crystal	case	theory	result
first transition state in the aqueous cleavage of the Ge-N bond of Ge(OH)3-NHGeH3 (a cluster model of germanium oxynitride) by H2O2 (keeping its O-O bond)	3 further explicit waters, etchant at 1 mol/L, associative path; at this point: Ge-O forms and 2 H transfers	ωB97M-V/SMD//B3LYP-D4	Wiberg bond order between the central Ge and the leaving N 0.59; q$_{IAO}$(central Ge) 1.71 e; leaving-nitrogen IAO charge -0.85 e; Wiberg bond order (WBO) of the forming germanium–oxygen bond 0.12
fifth transition state in the aqueous cleavage of the Ge-N bond of GeF3-NHGe(OH)3 (a cluster model of the oxidised surface of a nitride of Ge) by H3PO4	3 further explicit waters, etchant at 1 mol/L, associative path; at this point: Ge-N breaks	ωB97M-V/SMD//B3LYP-D4	Wiberg bond order between the central Ge and the leaving N 0.05; q$_{IAO}$(central Ge) 1.86 e; leaving-nitrogen IAO charge -0.95 e